Formula & Space group & Theory & Result \\
\hline
B2 AuZn & - & r2SCAN & Bader volume averaged over Au sites 19.9 Å3; Bader volume averaged over Zn sites 11.3 Å3 \\
FeAuO3 & C2/m & r2SCAN+U & Bader volume averaged over Fe sites 8.8 Å3; Bader volume averaged over Au sites 16.0 Å3; Bader volume averaged over O sites 12.5 Å3 \\
Cs4 S4 Si1 & #137 & r2SCAN+rVV10 & Bader volume averaged over Cs sites 39.5 Å3; Bader volume averaged over Si sites 5.7 Å3; Bader volume averaged over S sites 37.4 Å3 \\
SrZrSi2O7 & P21/c & r2SCAN & Bader volume averaged over Sr sites 17.7 Å3; Bader volume averaged over Zr sites 10.0 Å3; Bader volume averaged over Si sites 2.8 Å3; Bader volume averaged over O sites 16.3 Å3 \\
La15Rh5Cd2 & R3m & r2SCAN & Bader volume averaged over La sites 29.4 Å3; Bader volume averaged over Rh sites 30.1 Å3; Bader volume averaged over Cd sites 33.9 Å3 \\
BaCrAsO6 & P312 & r2SCAN+U & Bader volume averaged over Ba sites 25.1 Å3; Bader volume averaged over Cr sites 6.3 Å3; Bader volume averaged over As sites 6.0 Å3; Bader volume averaged over O sites 14.1 Å3 \\
Pd9 Ti1 Zr2 & #123 & r2SCAN & Bader volume averaged over Zr sites 12.4 Å3; Bader volume averaged over Ti sites 9.9 Å3; Bader volume averaged over Pd sites 16.9 Å3 \\
TlCdPaBr6 & P-31c & r2SCAN+rVV10 & Bader volume averaged over Tl sites 32.8 Å3; Bader volume averaged over Cd sites 24.0 Å3; Bader volume averaged over Pa sites 21.3 Å3; Bader volume averaged over Br sites 39.6 Å3 \\